Calculated properties

We ran BEEF-vdW on CuGaAl (#129) and found that its theoretical VBM–CBM gap is 0.00 eV.